First-principles data

PBE predicts that L10 NiPd in P4/mmm has a volume of 13 Å^3/atom. LDA gives ScGa₂PO₇ in Cm, monoclinic a volume of 11 Å^3/atom.